Calculated properties

Crystal; System; Functional; Electron affinity χ [eV]
Bi2SeTe2; sheet; DFT (PBE); 4.24